Computed values

When Ca2Au3Ga4Al in P-4m2 is calculated with WC, the N(E) within ~0.4 eV of E_F is 0.405 states/eV per atom. We ran r²SCAN on monoclinic hafnium niobium tungsten carbide (HfNb₂WC₄) in Cm and found that its volume per atom is 11.3 Å3/atom. When monoclinic In₈P₂SnAs₅ in P2 (two solute atoms near each other) is calculated with r²SCAN, the calculated energy of the lowest unoccupied state relative to the highest occupied state is 0.000 eV. We ran r²SCAN on Fe substituting for S (site 1 of 3) in ZrS3 in P21/m (4.17% Fe) and found that its total magnetization of the cell is 2 μB and its largest on-site spin moment is 2.583 μB. When monoclinic scandium hafnium oxide (Sc₃HfO₆) in P2₁/m is calculated with r²SCAN, the calculated bandgap energy is 0.00 eV. When Pt substituting for Ir in B2 IrAl in Pm-3m (1 in 16) is calculated with GGA-PBEsol, the substitution energy E_sub is 0.45 eV. When the (100) surface plane of tetragonal Ba₂InO₃Cl in P4/nmm (d_slab = 10.5 Å) is calculated with HSE, the VBM depth below vacuum is 5.29 eV. When trigonal sodium titanium fluoride (Na₂TiF₆) in P3̄1m is calculated with GGA-PBEsol, the static dielectric constant ε_0 is 6.4. When a neutral Bi monovacancy (V(Bi)) (6-fold site) in rhombohedral rhodium bismuth sulfide (Rh₃Bi₂S₂) in R3̄m (supercell of 28 atoms) is calculated with rev-vdW-DF2, the N(E) within ~0.4 eV of E_F is 0.574 states/eV per atom. We ran GGA-PBEsol on PtPd2Al in I4/mcm and found that its N(E) within ~0.4 eV of E_F is 0.587 states/eV per atom. We ran r²SCAN on the (11-20) surface of NiCu2Al in R3m (6.5 Å film) and found that its work function is 4.45 eV. We ran LDA on monoclinic Ba₂AgB₂S₆ in C2/m and found that its N(E) within ~0.4 eV of E_F is 0.197 states/eV per atom. When a neutral N vacancy (next to 4 Al) in AlBN2 in P-4m2 (32-atom cell) is calculated with GGA-PBEsol, the total magnetization of the cell is 0.998 μB and the largest on-site spin moment is 0.055 μB. When monoclinic intermetallic Fe₃Pt₄Ni₂ in C2/m is calculated with HSE, the net magnetization is 1.49 μB/atom. When orthorhombic intermetallic Ca₅Cu₂In in Fmmm is calculated with r²SCAN, the N(E) within ~0.4 eV of E_F is 0.618 states/eV per atom. We ran GGA-PBEsol on a neutral Si monovacancy (V(Si)) (site 9 of 11) in triclinic ordered Ge₁.₅Si₅.₅C in P1 (32-atom supercell, referenced to the pure elements) (remark: doubtful: it relaxed to a cell whose proportions differ from the given one's by over 8%) and found that its formation energy E_f is 1.27 eV. When tetragonal barium niobium oxide (Ba₂NbO₄) in I4/mmm is calculated with MACE-MPA-0 (machine-learned potential), the volume per atom is 17.0 Å3/atom. We ran r2SCAN-L on Hf6FeSe2 in P31m and found that its N(E) within ~0.4 eV of E_F is 0.659 states/eV per atom. When rhombohedral tin antimonide (SnSb₃) in R3̄m is calculated with r2SCAN+SOC (remark: doubtful: it includes the strain energy of another functional's geometry), the ΔE_f is 0.01 eV atom⁻¹. We ran HSE on HfO2 in Pbcn and found that its calculated bandgap energy is 6.40 eV. In the lab, HfO2 (monoclinic, P21/c) shows a band gap of 5.8 eV. When the (110) surface of Ti3PdNi2 in P4/mmm (7.9 Å film) is calculated with rMS-RPBEl, the N(E) within ~0.2 eV of E_F is 1.140 states/eV per atom. When the (001) surface plane of monoclinic intermetallic RuIr₃Co in C2/m (d_slab = 10.1 Å) is calculated with PBEsol+DMFT, the max. long-lived d moment (PM state) is 0.548 μB, the max. d-shell μ_inst is 1.638 μB and the mass enhancement m*/m is 1.393. We ran rVV10 on monoclinic ordered NbPtS₃Te₀.₅Se₀.₅ in Cm and found that its volume per atom is 21.1 Å3/atom. We ran r²SCAN on the (100) surface plane of orthorhombic intermetallic V₅Sn in Cmmm (d_slab = 4.3 Å) and found that its work function is 4.71 eV.